DFT results

compound  symmetry  case  method  remark  result
BeCu2TiTe4 (beryllium copper titanium telluride)  I-4  -  HSE  -  calculated minimum vertical band gap 1.550 eV
Cu2SnTe3 (copper tin telluride)  P2_1/m  cell parameters taken from Cu2TiTe3  r²SCAN+D3(BJ)  -  D(E) averaged from about 0.4 eV below to about 0.4 eV above E_F 0.460 states/eV per atom
C2F6Hg2O6S2  P-1  pressurized to 6 GPa  SevenNet-0+D3(BJ) (machine-learned potential)  without LO-TO splitting  maximum zone-center phonon frequency (no LO-TO splitting) 1176 cm-1
AuAlBrI3  P1  -  PET-OMat-S+D3(BJ) (machine-learned potential)  -  bulk modulus 11 GPa
Pb3Hg2S2Te3  Cm  uniaxially strained by +0.8% along [010]  GGA-PBEsol  -  E(ε) − E(0) 0.193 meV atom⁻¹; applied uniaxial stress (σ > 0 for tension) 0.296 GPa
ZrV3S5Te3  P3m1  on the lattice of ZrMo3S5Te3  r²SCAN+D3(BJ)  -  average nearest-neighbor distance ⟨d_NN⟩ 2.499 Å; average distance from the V site to its 6 nearest neighbors 2.485 Å
Cs2CrClBr5  I4mm  ferromagnetic (101) sheets with alternating magnetization  r²SCAN  -  magnetic moment per atom 0.00 μ_B/atom
C16H14IN3Se2  P1  -  r²SCAN+D3(BJ)  doubtful  average electron effective mass 3.64 m_0
YZn2Ga2 intermetallic  I4/mmm  -  LDA (VWN)  -  D(E) averaged from about 0.2 eV below to about 0.2 eV above E_F 0.245 states/eV per atom
MoRh2Co intermetallic  Cmcm  -  r²SCAN  doubtful  reflectance (589 nm) 67.36 %; refractive index at a wavelength of 589 nm 5.185; imaginary part of the refractive index at 589 nm 5.028; refractive index at a wavelength of 193 nm 0.945; imaginary part of the refractive index at 193 nm 2.609
NaC9H7O7  P-1  uniaxially strained by -1.5% along [001]  r²SCAN  -  lowest optical-branch frequency at the BZ center (negative for an imaginary mode) 55.96 cm-1; relative permittivity ε_r (electronic contribution, averaged over directions) 2.618; mean long-wavelength refractive index 1.618
Hf2MoCo6Al3 intermetallic  P4/mmm  (001)-plane biaxial strain: +1.2%  PBEsol+DMFT  -  largest long-lived d-shell local moment in the paramagnetic state 0.700 μ_B; largest unscreened (instantaneous) d-shell local moment 1.810 μ_B; quasi-particle mass in units of the bare band mass 1.773
NaScAg2Cl6 (sodium scandium silver chloride)  R3  pressurized to 1.5 GPa  DD-r²SCANH  -  calculated bandgap 5.70 eV
TiIrO4 (titanium iridium oxide)  P-42_1m  -  SevenNet-l3i5 (machine-learned potential)  -  cell volume per atom 10.9 Å3/atom
InAl5SbAs5  P3m1  -  PBE0  -  onset energy of strong light absorption (abs. coeff. 10/μm) 3.626 eV; reflectance (589 nm) 25.54 %; refractive index at a wavelength of 589 nm 3.044; imaginary part of the refractive index at 589 nm 0.006; refractive index at a wavelength of 193 nm 2.119; imaginary part of the refractive index at 193 nm 2.917
RhSn4  P3121  -  HSE  -  D(E) averaged from about 0.4 eV below to about 0.4 eV above E_F 0.246 states/eV per atom